DFT results

At the HSE level, Cu on Si's site in 4H-SiC (P63mc) (4H polytype, charge -1, spin 1, on the hexagonal site of Si, about C3v symmetry, nucleus: Si with 4 C at 1.82 to 1.90 Å, 3.04 Å from the atom with the most spin, mean of 3 alike) (remark: not fully relaxed; the isotropic part lacks core polarization) shows an isotropic ²⁹Si hyperfine coupling a of -4.46 MHz and an axial ²⁹Si hyperfine coupling b (A∥ = a + 2b) of -0.80 MHz.

At the rev-vdW-DF2 level, the cyclo-CH2CH2CHCHCH adsorption structure on Mo(111) shows a net Bader charge on the adsorbate of -0.94 e, a work function change on adsorption (one adsorbate per 1.2 nm²) of -0.47 eV and a highest harmonic wavenumber of the adsorbate of 3037 cm-1.

At the r2SCAN with a full core hole level, an O atom (neighbours Ga at 1.81 Å (which has 4 O), Ga at 1.86 Å (4 O), In at 2.23 Å (6 O); 2.62 Å from the defect) at an O vacancy (charge +2; the missing O was bonded to 1 In, 1 Ga and 2 Zn; nearest metals Zn at 1.9 Å, Ga at 2.1 Å, Zn at 2.5 Å, In at 3.0 Å and Ga at 3.1 Å) in non-crystalline InGaZnO4 (1 eV broadening, energy scale calibrated to ZnO's measured peak) (remark: such values missed their lab check; a learned potential made the glass) shows an onset of the O K-edge absorption (where the cross-section reaches 0.25 Mb) of 532.34 eV, a centroid of the O K-edge absorption (over 528 to 548 eV) of 538.80 eV, a peak energy of the O K-edge absorption (1st of 3 peaks) of 534.1 eV, a peak energy of the O K-edge absorption (2nd of 3 peaks) of 537.5 eV and a peak energy of the O K-edge absorption (3rd of 3 peaks) of 541.3 eV.

At the r2SCAN with HSE06 band edges level, Cr on Hf's site in HfZrO4 (P21) (an ordered alloy, with the pure elements as reservoirs) (remark: not checked against measurements) shows a formation energy with Fermi level in mid gap of 5.25 eV and a most stable charge with Fermi level in mid gap of -1 e.

According to rev-vdW-DF2, O_Al in Al3Ta(110) (Al termination, depth 1.1 Å) (O relaxes off the site) (remark: this method missed its lab check on pure metals; metastable, as a structure with a displaced host atom lies lower) has a substitution energy (O taken from gaseous H2O minus H2, Al returned to solid Al) of 0.88 eV and a segregation energy (from the like site 4.0 Å deep, negative if this site is favored) of -1.00 eV.

At the TASK on r2SCAN geometries level, SiGe (F-43m) with Bi on 1.56% of the Si sites (3.7×10²⁰ cm⁻³) (ordered alloy, periodic array of neutral dopants, at the undoped r2SCAN lattice, no spin-orbit coupling) (remark: the same calculation in HSE06 missed its lab check) shows an optical effective mass (undoped host with as many electrons in rigid bands) of 0.323 m_e and a unscreened plasma energy (undoped host with as many electrons in rigid bands) of 1.25 eV.

According to LAK on r2SCAN geometries, a Zn atom (neighbours O at 1.90, 1.98 and 1.99 Å; H at 1.80 Å; nearest metal Zn at 2.70 Å; 1.8 Å from the defect) at an O vacancy holding one H (charge 0; as H on metal; the missing O was bonded to 1 In, 1 Ga and 1 Zn; nearest metals Zn at 2.0 Å, Ga at 2.2 Å, In at 2.2 Å, Ga at 3.0 Å and Zn at 3.5 Å) in amorphous mixed oxide of indium, gallium and zinc in the atomic proportions 2:1:1 (remark: not checked against measurements; a learned potential made the glass; the structure isn't a minimum in HSE06; it may ionize in a larger cell; the isotropic part lacks core polarization; this form is never the stable one in HSE06) has an isotropic ⁶⁷Zn hyperfine coupling of 28.4 MHz, a principal ⁶⁷Zn hyperfine value (smallest in size) of 25.0 MHz, a principal ⁶⁷Zn hyperfine value (middle in size) of 26.1 MHz and a principal ⁶⁷Zn hyperfine value (largest in size) of 34.1 MHz.

According to ωB97M-V/SMD//B3LYP-D4, the intermediate in the aqueous cleavage of the Si-C bond of SiF3-CH2SiH3 (a cluster model of SiC or SiCO) by acid hydrolysis with H3O⁺ (3 further explicit waters, etchant at 1 mol/L, associative path; at this point: adduct) has a Si-C Wiberg bond order (bond to the leaving group) of 0.78, an intrinsic atomic orbital charge on the central Si of 1.95 e, an intrinsic atomic orbital charge on the leaving C of -1.14 e and a Si-O Wiberg bond order (new bond) of 0.35.